Y2Cu2O5 [Pnma] by r2SCAN -> highest lattice vibrational frequency 722 cm⁻¹, average phonon frequency ⟨ω⟩ 316 cm⁻¹, Debye characteristic temperature from the first moment of the phonon spectrum 607 K, largest phonon DOS gap 84 cm⁻¹, vibrational energy at 0 K 58.8 meV/atom, mass-specific isochoric heat capacity at 298 K 0.470 J/g·K